Simulation summary

We ran HSEsol on NbTiW4CN5 (Pm, no. 6) and found that its DOS near E_F (about ±0.4 eV) is 0.244 states/eV per atom.
When Ti5NbRu6 (Immm, no. 71) is calculated with vdW-DF3-opt2, the DOS near E_F (about ±0.4 eV) is 0.517 states/eV per atom.